Compound	System	Theory	Remark	EB(Ga 2p3/2) (adsorbate-free surface E_vac = 0, calibrated to one experimental line) [eV]
bare, unpassivated (10-10) GaN	surface Ga atom (bonded to 3 N, and to O of the adsorbate; level with the adsorbate-free surface's top heavy atom) beside intact adsorbed acetylacetone (enol), coverage 1.01 per nm²	r2SCAN ΔSCF on r2SCAN+rVV10 geometries	its lab check passed, but had no case like this; its calibration, in a metal, may not carry over; at best metastable, as a reacted form is lower	1121.85
bare β-Ga2O3 (010) surface	surface Ga atom (bonded to 3 O, and to O of the adsorbate; 0.1 Å below the adsorbate-free surface's top heavy atom) beside intact adsorbed acetylacetone (enol), coverage 0.73 per nm²	HSE06 ΔSCF on r2SCAN+rVV10 geometries	its lab check passed, but had no case like this; the surface is metastable, as it has a lower form; its calibration, in a metal, may not carry over; at best metastable, as a reacted form is lower; a bond of the surface opens	1122.95